| crystal | symmetry | system | functional | result |
|---|---|---|---|---|
| TiSi2 | Cmcm | free-standing 1.23 nm diameter [001] nanowire, 30 atoms per repeat, as Ti10Si20 | r2SCAN | bond deficit of the ideal cut normalised to the bulk bond count (r$_{cut}$ = 3.1 Å) 18 %; fraction of atoms with CN < CN_bulk in the ideal bulk-truncated structure 67 % |
| CoSi | P213 | free-standing 1.32 nm diameter [111] nanowire, 98 atoms per repeat, as Co49Si49 | r2SCAN | bond deficit of the ideal cut normalised to the bulk bond count (r$_{cut}$ = 2.75 Å) 18 %; fraction of atoms with CN < CN_bulk in the ideal bulk-truncated structure 55 % |
| Pt$_{2}$Si (platinum silicide) | I4/mmm | freestanding 0.8-nm-diameter nanowire oriented along the [110] direction, 18 atoms/cell, cell formula Pt$_{12}$Si$_{6}$ | r2SCAN | bond deficit of the ideal cut normalised to the bulk bond count (r$_{cut}$ = 2.97 Å) 28 %; fraction of atoms with CN < CN_bulk in the ideal bulk-truncated structure 83 % |
| Re | P6$_{3}$/mmc | freestanding 1.25-nm-diameter nanowire oriented along the [0001] direction, 37 atoms in one repeat length | r2SCAN | bond deficit of the ideal cut normalised to the bulk bond count (r$_{cut}$ = 3.29 Å) 20 %; fraction of atoms with CN < CN_bulk in the ideal bulk-truncated structure 65 % |